Compound  System  Functional  Remark  Result
W on Si's site near the interface of pseudomorphic Si0.75Ge0.25 on Si(001)  2.1 Å into the Si0.75Ge0.25 from interface 1, at a site bonded to 4 Si  DFT-r2SCAN  one site in one model  effective correlation energy U (charge -1) 0.71 eV
interstitial H near the Ge(001)/HfO2 interface  5.3 Å into the Ge from interface 2, the lower (001) face of Ge against HfO2, bonded to 2 Ge at charge +1, bonded to 1 Ge at charge -1  DFT-HSE06  one site in one model; its depth differs with its charge; this method missed its lab check  effective correlation energy U (charge 0) -0.41 eV
vacant oxygen site near the boundary between amorphous SiO2 and the (-201) face of β-phase Ga2O3  2.9 Å into the β-Ga2O3 from interface 1, at a site bonded to 4 Ga  HISS  one site in one model; the same calculation in HSE06 missed its lab check  effective correlation energy U (charge 0) 1.89 eV
substitutional N on an O site near the amorphous SiO2/amorphous InGaZnO4 interface  0.3 Å into the amorphous SiO2 from interface 1, at a site bonded to 1 In + 1 Si + 1 Zn  DFT-r2SCAN  one site in one model; a nearby site is lower; a lower state of another sort isn't counted; includes a wider rearrangement of the stack; not converged with the cell's size; an unsure charge correction; its depth differs with its charge; the same calculation in HSE06 missed its lab check  effective correlation energy U (charge +4) -0.99 eV; effective correlation energy U (charge +3) 0.78 eV
V_O near the a-La2O3/a-HfO2 interface  5.4 Å into the amorphous HfO2 from interface 1, at a site bonded to 3 Hf  TASK  one site in one model; not converged with the cell's size; a lower structure may be missing; the same calculation in HSE06 missed its lab check  effective correlation energy U (charge +1) -0.38 eV
interstitial H near the interface of SiO2 on Si0.75Ge0.25(110) strained to Si  9.5 Å into the Si0.75Ge0.25 from interface 2, bonded to 2 Si at charge +1, bonded to 1 Si at charge -1  TASK  one site in one model; the same calculation in HSE06 missed its lab check  effective correlation energy U (charge 0) -0.40 eV
V_O defect in the vicinity of the interface between HfO2/SiO2 and Si0.75Ge0.25(001) coherently strained to Si  2.5 Å into the amorphous SiO2 from interface 1, the upper (001) face of Si0.75Ge0.25 against SiO2, at a site bonded to 2 Si  HISS  one site in one model; the same calculation in HSE06 missed its lab check  effective correlation energy U (charge +1) -2.04 eV
V_Al near the Si3N4/Al0.25Ga0.75N interface on the polar faces of Al0.25Ga0.75N  1.4 Å into the Al0.25Ga0.75N from interface 2, the N face, (000-1), of Al0.25Ga0.75N against Si3N4, at a site bonded to 4 N  DFT-r2SCAN  one site in one model; includes a wider rearrangement of the stack; not converged with the cell's size; the same calculation in HSE06 missed its lab check  effective correlation energy U (charge -2) 0.66 eV
an N vacancy near the interface of HfO2 on GaN(0001)  1.5 Å into the GaN from interface 1, the Ga face, (0001), of GaN against HfO2, at a site bonded to 4 Ga  DFT-HSE06  one site in one model; the defect moves or rebonds away from this site; includes a wider rearrangement of the stack; this method missed its lab check  effective correlation energy U (charge +1) 3.25 eV; effective correlation energy U (charge 0) -2.07 eV
As vacancy near the interface of Al0.25Ga0.75As strained in-plane to the GaAs(001) lattice  9.2 Å into the GaAs from interface 1, at a site bonded to 4 Ga  HISS  one site in one model; the same calculation in HSE06 missed its lab check  effective correlation energy U (charge +2) -0.20 eV; effective correlation energy U (charge +1) 0.93 eV; effective correlation energy U (charge 0) -0.09 eV
near-interface V_O, amorphous SiO2 on 1L MoS2  5.5 Å into the amorphous SiO2 from interface 2, at a site bonded to 2 Si  HISS  one site in one model; not converged with the cell's size; the same calculation in HSE06 missed its lab check  effective correlation energy U (charge +1) -1.76 eV
N_O near the SiO2/GaN polar-face interfaces  1.3 Å into the amorphous SiO2 from interface 1, the Ga face, (0001), of GaN against SiO2, at a site bonded to 1 Ga + 1 Si  DFT-HSE06  one site in one model; includes a wider rearrangement of the stack; not converged with the cell's size; this method missed its lab check  effective correlation energy U (charge +2) -0.73 eV
extra O atom at an interstitial site near the amorphous HfO2/amorphous In2O3 interface  1.1 Å into the amorphous In2O3 from interface 2, bonded to 2 In + 1 O at charge +2, bonded to 1 Hf + 3 In at charge -2  DFT-r2SCAN  one site in one model; includes a wider rearrangement of the stack; the defect moves or rebonds away from this site; not converged with the cell's size; its depth differs with its charge; the same calculation in HSE06 missed its lab check  effective correlation energy U (charge +1) -1.23 eV; effective correlation energy U (charge 0) 1.17 eV
substitutional N on an O site near the amorphous HfO2/amorphous InGa3Zn2O8 interface  0.6 Å into the amorphous InGa3Zn2O8 from interface 1, at a site bonded to 1 Ga + 1 Hf + 1 Zn  HISS  one site in one model; includes a wider rearrangement of the stack; not converged with the cell's size; an unsure charge correction; the same calculation in HSE06 missed its lab check  effective correlation energy U (charge +4) -0.55 eV
Si substituting for C near the SiO2/4H-SiC interfaces on the (0001) and (000-1) faces, model 3  6.4 Å into the 4H-SiC from interface 1, the Si face, (0001), of 4H-SiC against SiO2, at a site bonded to 4 Si  DFT-HSE06  one site in one model; this method missed its lab check  effective correlation energy U (charge +1) 0.56 eV
Ga_Si near the SiO2/Al0.25Ga0.75N polar-face interfaces  2.3 Å into the amorphous SiO2 from interface 1, the metal face, (0001), of Al0.25Ga0.75N against SiO2, at a site bonded to 4 O  DFT-HSE06  one site in one model; includes a wider rearrangement of the stack; involves a charge at which the stack's own anions bond to each other; not converged with the cell's size; this method missed its lab check  effective correlation energy U (charge 0) -0.40 eV